First-principles data

| Formula | Space group | System | Functional | Remark | Substitution energy [eV] |
|---|---|---|---|---|---|
| IrMgO4 | No. 30 | substitutional P impurity at the O site (next to 2 Ir and 1 Mg), 1/16 substitution | vdW-DF2 | doubtful: it includes the strain energy of another functional's geometry | 1.94 |